Computed values

amorphous InGaZnO₄ quenched at 3 K/ps, In atom (bonded to 6 O at 2.10 to 2.34 Å), quenched structure 7, no defects by r2SCAN (remark: such values missed their lab check, which had only other elements; a learned potential made the glass; the sign means little, as η is near 1) -> ¹¹⁵In nuclear quadrupole coupling constant (C_Q) -180 MHz, EFG asymmetry parameter η 0.91